Simulation summary

MgCoRhAl [F-43m] by DFT-r2SCAN => mean atomic volume 13.4 A^3/atom
Ti3Rh2Zn3 [P-62m] by DFT-r2SCAN => mean atomic volume 15.4 A^3/atom
Rb2ThI4Br2 [C2/m] by r2SCAN+rVV10 => mean atomic volume 42.6 A^3/atom
Pa(BH4)3 [Fm-3c] by DFT-r2SCAN => mean atomic volume 11.7 A^3/atom
MgAg3Ga2 [Cmmm] by DFT-r2SCAN => mean atomic volume 17.2 A^3/atom
Ag5In3 [Cmmm] by DFT-r2SCAN => mean atomic volume 19.2 A^3/atom
La2Co2Al [Cmmm] by DFT-r2SCAN => mean atomic volume 22.5 A^3/atom
Na3Cu2O4 [P21/c] by DFT-r2SCAN => mean atomic volume 13.1 A^3/atom
Na3Sm2SbTe6 [C2/m] by r2SCAN+rVV10 => mean atomic volume 31.8 A^3/atom
SrBeF4 (strontium tetrafluoroberyllate) [P21/c] by DFT-r2SCAN => mean atomic volume 12.3 A^3/atom
SrSnGe [P63/mmc] by DFT-r2SCAN => mean atomic volume 29.4 A^3/atom
Ba2Pd6CuSi [C2/m] by DFT-r2SCAN => mean atomic volume 20.9 A^3/atom